Calculated properties

compound, symmetry, system, theory, ionization energy [eV]
NbRb2O3F, I4mm, "(100) facet, film 6.0 angstroms in thickness", DFT-HSE06, 4.96